| crystal | symmetry | case | functional | remark | result | experiment |
|---|---|---|---|---|---|---|
| As1 C6 Li2 Zn1 | P-6m2 | - | DFT (r2SCAN) | - | formation energy -0.2 eV/atom | - |
| ordered Hg0.25Zn0.75S | I-42m | - | DFT (r2SCAN) | - | binding energy of a hydrogen-like donor 21.6 meV; orbital radius of a hydrogen-like donor 30.9 Å; static permittivity that screens a point charge 10.7 | - |
| Al1 Ni2 O6 Ta1 | R3 | - | r²SCAN+U | - | shear modulus 95 GPa; Young's modulus 245 GPa | - |
| Mo | Im-3m | - | DFT (r2SCAN) | - | formation energy 0.0 eV/atom | - |
| Hf4Te5 | P63/mmc | - | r²SCAN+D3 | the magnetic order is undecided | largest atomic moment 0.21 μB; magnetisation 0.06 T; size of the spin polarisation at Fermi level 44 %; lead of parallel spins over the best other order 2 meV per magnetic atom | - |
| Al2 Mg3 Ni3 | P4/mmm | - | DFT (r2SCAN) | - | bulk modulus 83 GPa | - |
| Nd7 O4 Se8 V1 | Pbam | (100) face | DFT (r2SCAN) | - | surface energy 0.7 J/m2 | - |
| Ag1 Al1 Be2 O4 | P-3m1 | - | hybrid DFT (HSE06) | - | volume 9 Å³/atom | - |
| Mn1 Mo1 P1 | P-62m | (11-21) face | RPBE | - | adsorption energy of N by RPBE -0.90 eV | - |
| Li2 O12 Pb1 W3 | P2/c | element: O | r²SCAN+U | - | energy of a vacancy of O in a face 0.02 eV | - |
| B1 Ga1 Ge11 Mn11 O36 | P1 | - | r²SCANh | - | formation energy -2.0 eV/atom | - |
| Ba1 Ca2 O7 Ru2 | P42/mnm | (001) face | DFT (r2SCAN) | on (001), with the saddle 1.04 eV below the gas | barrier to splitting gaseous H2O in r2SCAN 0.00 eV | - |
| Cd6 Cl1 H1 S7 Zn1 | Cm | - | r²SCAN+rVV10 | - | density 4.35 g/cm³; energy above competing phases 64 meV/atom; cohesive energy 2.93 eV/atom | - |
| C2 Cu1 Ti3 | P63/mmc | - | DFT (r2SCAN) | the magnetic order is undecided | magnetic moment 0.1 μB/atom | - |
| 6R-TaS2 | R3m | - | r²SCAN+rVV10 | - | density 7.00 g/cm³; energy above competing phases 6 meV/atom; cohesive energy 6.03 eV/atom; states at Fermi level 0.54 per eV per atom | TaS2 (phase not stated): cohesive energy = 5.87 eV per atom; TaS2 (trigonal): density = 7.16 g/cm³ (powder, x-ray diffraction) |
| Ge2 Re4 Zr1 | P42/mnm | - | DFT (r2SCAN) | - | density 14.49 g/cm³; energy above competing phases 57 meV/atom; cohesive energy 6.44 eV/atom; states at Fermi level 0.48 per eV per atom | - |